compound	case	functional	remark	result
the reaction NHN* → N2* + H* on Ir(111)	-	r²SCAN+rVV10//rev-vdW-DF2	the same calculation in rev-vdW-DF2 missed its lab check; the saddle is mainly another motion than the bond's breaking	reaction barrier measured from the adsorbed reactant 0.76 eV
reaction BC* → B* + C* on Si-terminated IrSi(011) (axes b < a < c)	-	RPBE//rev-vdW-DF2	the surface itself rearranges	reaction barrier measured from the adsorbed reactant 1.49 eV
C2H4(ads) → CH2CH(ads) + H(ads) on Al-terminated Al3Ti(110)	-	r²SCAN+rVV10//rev-vdW-DF2	the same calculation in rev-vdW-DF2 missed its lab check	reaction barrier measured from the adsorbed reactant 0.86 eV; transition-state energy relative to the gas-phase reactant 0.34 eV
PF2O(ads) → PFO(ads) + F(ads) on the Rh(211) surface	-	RPBE//rev-vdW-DF2	-	reaction barrier measured from the adsorbed reactant 0.92 eV
reaction Zr(N(CH3)2)2(Cp)* → Zr(N(CH3)2)(Cp)* + N(CH3)2* on Si-terminated ZrSi2(021) (axes c < a < b)	-	optB88-vdW//rev-vdW-DF2	the same calculation in rev-vdW-DF2 missed its lab check; the barrier may be far too high, as the path may not begin at the reactant's lowest pose	reaction barrier measured from the adsorbed reactant 0.32 eV
Al(N(CH3)2)(Me-amd)_ad → Al(Me-amd)_ad + N(CH3)2_ad on a CoAl(110) slab with a mixed Al/Co top layer	Me-amd: N,N'-dimethylacetamidinate	RPBE//rev-vdW-DF2	-	reaction barrier measured from the adsorbed reactant 0.83 eV
the reaction Si2Cl6* → SiCl2SiCl3* + Cl* on Ni/Si-terminated NiSi(111)	-	RPBE//rev-vdW-DF2	the reactant is unbound in this method, so this means little	reaction barrier measured from the adsorbed reactant 0.88 eV
surface reaction Ti(N(CH3)2)(NH3)(ads) → Ti(NH3)(ads) + N(CH3)2(ads) on TiN(100) with mixed N/Ti termination	-	rev-vdW-DF2	this method missed its lab check; only an estimate, as no saddle converged; the top lies below the separated reactants or products	reaction barrier measured from the adsorbed reactant 1.04 eV
C2H5* → CH3* + CH2* on Al/Sc-terminated Al3Sc(111)	-	rev-vdW-DF2	this method missed its lab check	reaction barrier measured from the adsorbed reactant 1.80 eV
AlH3Cl* → AlH3* + Cl* on Al/Ir-terminated IrAl(110)	-	optB88-vdW//rev-vdW-DF2	the same calculation in rev-vdW-DF2 missed its lab check; a bond is so stretched that an adsorbate may be little more than its pieces	reaction barrier measured from the adsorbed reactant 0.77 eV
SiH3(ads) → SiH2(ads) + H(ads) on Si-terminated CoSi2(111)	-	optB88-vdW//rev-vdW-DF2	the same calculation in rev-vdW-DF2 missed its lab check	reaction barrier measured from the adsorbed reactant 0.32 eV
the reaction SiH3SiH* → SiH3* + SiH* on Si-terminated C49-TiSi2(021) (axes a < c < b)	-	rev-vdW-DF2	this method missed its lab check	reaction barrier measured from the adsorbed reactant 0.48 eV
the reaction SiClN(CH3)2* → N(CH3)2* + SiCl* on Si-terminated NbSi2(10-12)	-	r²SCAN+rVV10//rev-vdW-DF2	the same calculation in rev-vdW-DF2 missed its lab check	reaction barrier measured from the adsorbed reactant 0.41 eV
the reaction SiICH3* → CH3* + SiI* on Si-terminated tetragonal MoSi2(112)	-	r²SCAN+rVV10//rev-vdW-DF2	the same calculation in rev-vdW-DF2 missed its lab check; the surface itself rearranges	reaction barrier measured from the adsorbed reactant 1.23 eV
the reaction HCl* → Cl* + H* on Ru(0001) precovered with 7.9 Cl per nm²	1.02 nm² cell	optB88-vdW//rev-vdW-DF2	the same calculation in rev-vdW-DF2 missed its lab check on clean surfaces' barriers	reaction barrier measured from the adsorbed reactant 0.48 eV; Ea,rev (from separately adsorbed products) 0.66 eV; transition-state energy relative to the gas-phase reactant 0.27 eV
SiCl2N(CH3)2(ads) → SiClN(CH3)2(ads) + Cl(ads) on TiSi(210) (Si termination, b < c < a setting)	-	RPBE//rev-vdW-DF2	-	reaction barrier measured from the adsorbed reactant 0.03 eV
decomposition of surface-bound C2H4 to 2 surface-bound CH2 fragments on cobalt/silicon-terminated CoSi(100)	-	r²SCAN+rVV10//rev-vdW-DF2	the same calculation in rev-vdW-DF2 missed its lab check; the slab's lower magnetic state isn't used	reaction barrier measured from the adsorbed reactant 1.10 eV; transition-state energy relative to the gas-phase reactant -0.37 eV
CH2N(ads) → CH2(ads) + N(ads) on the Ni(111) surface	-	rev-vdW-DF2	this method missed its lab check	reaction barrier measured from the adsorbed reactant 1.45 eV
the reaction Ru(acac)3* → Ru(acac)2* + acac* on Ru/Si-terminated CsCl-type RuSi(110)	acac: acetylacetonate	optB88-vdW//rev-vdW-DF2	the same calculation in rev-vdW-DF2 missed its lab check; DFT didn't follow the whole path	reaction barrier measured from the adsorbed reactant 0.41 eV; transition-state energy relative to the gas-phase reactant -0.90 eV
reaction chd* → cyclo[CH2CHCHCHCHCH]* + H* on Al-terminated RuAl(100)	chd: 1,3-cyclohexadiene	r²SCAN+rVV10//rev-vdW-DF2	the same calculation in rev-vdW-DF2 missed its lab check; the program warned about an electronic state	reaction barrier measured from the adsorbed reactant 1.20 eV; transition-state energy relative to the gas-phase reactant -0.48 eV
CF2C(O)CCO(ads) → CFC(O)CCO(ads) + F(ads) on the Cu(111) surface	-	optB88-vdW//rev-vdW-DF2	the same calculation in rev-vdW-DF2 missed its lab check	reaction barrier measured from the adsorbed reactant 0.56 eV
SiHCH3* → CH3* + SiH* on Si-terminated Mo3Si(110)	-	rev-vdW-DF2	this method missed its lab check	reaction barrier measured from the adsorbed reactant 1.13 eV
CH3CH(C)CH3* → CH3C(C)CH3* + H* on Al/Ni-terminated NiAl(110)	-	optB88-vdW//rev-vdW-DF2	the same calculation in rev-vdW-DF2 missed its lab check	reaction barrier measured from the adsorbed reactant 0.85 eV
CFO(ads) → CO(ads) + F(ads) on the Mo(110) surface	-	optB88-vdW//rev-vdW-DF2	the same calculation in rev-vdW-DF2 missed its lab check	reaction barrier measured from the adsorbed reactant 0.14 eV